Calculated properties

r2SCAN+U gives a (10-1)-oriented Ba2MnO3 surface (space group C2/c) an ionisation energy of 2.73 eV.
r2SCAN gives the (010) surface of CsCuZrS3 (space group Cmcm) an ionisation energy of 1.67 eV.
r2SCAN+rVV10 gives the (0001) surface of Ba2NI (space group R-3m) an ionisation energy of 5.20 eV.
r2SCAN predicts that a (110)-oriented BeZnPo2 surface (space group I-42d) has an ionisation energy of 4.92 eV.
r2SCAN predicts that a (010)-oriented Cs2KB6O10Br surface (space group Cm) has an ionisation energy of 6.04 eV.
r2SCAN gives a (100)-oriented NaSr3SiS3 surface (space group I-43m) an ionisation energy of 3.67 eV.
r2SCAN predicts that a (100)-oriented LuZnGaO4 surface (space group P21/c) has an ionisation energy of 6.83 eV.
r2SCAN+rVV10 predicts that the (110) surface of Ra2P2S6 (space group P21/c) has an ionisation energy of 5.67 eV.
r2SCAN gives the (11-1) surface of Pb2MoO5 (space group C2/m) an ionisation energy of 5.26 eV.
r2SCAN+U predicts that the (100) surface of CaMnGeO5 (space group C2/c) has an ionisation energy of 6.78 eV.
r2SCAN gives a (010)-oriented Bi2Ge2O7 surface (space group C2/m) an ionisation energy of 5.69 eV.
r2SCAN+U+rVV10 gives a (100)-oriented Na2Li3Fe5O10 surface (space group P21/m) an ionisation energy of 4.20 eV.